First-principles data

CCSD(T)//ωB97X-D3(BJ) run on the gas-phase ion-pair formation e⁻ + PH2(SH) → PH(SH)⁺ + H⁻ + e⁻ (remark: not checked against measurements) finished: thermodynamic threshold energy at 0 K = 10.57 eV
PBE0-D3(BJ)//ωB97X-D3(BJ) run on gas-phase dissociative ionization e⁻ + Ga(NEtMe)2 → Ga(NEtMe) + NEtMe⁺ (rearranged) + 2 e⁻ (remark: not checked against measurements) finished: thermodynamic threshold energy at 0 K = 6.25 eV
B2GP-PLYP-D3(BJ)//ωB97X-D3(BJ) run on electron-impact ion-pair formation from gas-phase AsOF3 giving AsOF2⁺ and F⁻ (remark: not checked against measurements) finished: thermodynamic threshold energy at 0 K = 11.85 eV
ωB97M-V//ωB97X-D3(BJ) run on gas-phase dissociative electron attachment e⁻ + tBu-dad → (CH3)3CNCHCNC(CH3)3⁻ + H, parent molecule: 1,4-di-tert-butyl-1,4-diazabutadiene (remark: not checked against measurements) finished: thermodynamic threshold energy at 0 K = 2.88 eV
B2GP-PLYP-D3(BJ)//ωB97X-D3(BJ) run on the gas-phase dissociative electron attachment e⁻ + pyridine → C5H4N (SMILES [c]1ccncc1) + H⁻ (remark: not checked against measurements) finished: thermodynamic threshold energy at 0 K = 4.23 eV
B2GP-PLYP-D3(BJ)//ωB97X-D3(BJ) run on the gas-phase ion-pair formation e⁻ + CoCp(CNMe) → Co(CNMe)⁺ + Cp⁻ + e⁻, CNMe: methyl isocyanide (remark: not checked against measurements) finished: thermodynamic threshold energy at 0 K = 7.77 eV
CCSD(T)//ωB97X-D3(BJ) run on loss of a neutral Ga atom on electron ionization of gaseous Ga(OH2) to leave H2O⁺ and 2 free electrons (remark: not checked against measurements) finished: thermodynamic threshold energy at 0 K = 12.70 eV
r2SCAN-D4//ωB97X-D3(BJ) run on the gas-phase dissociative electron attachment e⁻ + ReH2 → ReH + H⁻ (remark: not checked against measurements; a ground state's spin is unsure) finished: thermodynamic threshold energy at 0 K = 2.17 eV